Simulation summary

Crystal	System	Method	Remark	Barrier for the same area of wall without the defect [eV]
Zr in place of Al at the 180° domain wall on (21-30) in wurtzite AlN	an IDB* with a kink every 2½ cells, whose step moves those kinks, charge +1, one defect per 123 Å² of wall	HSE06 on r2SCAN+rVV10 geometries	not checked against measurements	1.497
substitutional Fe_Ti at the 180° domain boundary on (110) in tetragonal PbTiO$_{3}$	biaxially clamped to SrTiO$_{3}$ along a and b, defect charge state -1, located at (0.5, 0.5, 0.5) of the paraelectric parent cell, periodic wall area 91 Å² per defect	PBEsol on r2SCAN+rVV10 geometries	not checked against measurements	0.330
Si substituting for Hf at the 180° domain wall on (100) in ferroelectric orthorhombic (Pca2_1) HfO$_{2}$	tetragonal-reversed, polar-in-register wall, charge 0, position (0, 0, 0) of the non-polar parent unit cell, one defect every 51 Å² of wall, wall advancing by O crossing the cation plane	r2SCAN on r2SCAN+rVV10 geometries	not checked against measurements	0.090
Mg substituting for Hf at the 180° domain wall on (100) in ferroelectric orthorhombic (Pca2_1) HfO$_{2}$	defect of charge -2 at (0, 0, 0) in paraelectric parent coordinates, one per 51 Å² of wall, tetragonal pattern unreversed, polar layers unshifted, oxygen staying within its cation tetrahedron as the wall advances	HSE06 on r2SCAN+rVV10 geometries	not checked against measurements; depends on the cell's width	0.337
O vacancy at the 180° domain wall on (010) in polar orthorhombic (Pca2₁) HfO$_{2}$	defect of charge +1 at the 4-coordinated O site (0.25, 0.25, 0.25) in paraelectric parent coordinates, one per 53 Å² of wall, tetragonal pattern unreversed, polar layers unshifted, oxygen staying within its cation tetrahedron as the wall advances	HSE06 on r2SCAN+rVV10 geometries	not checked against measurements	0.254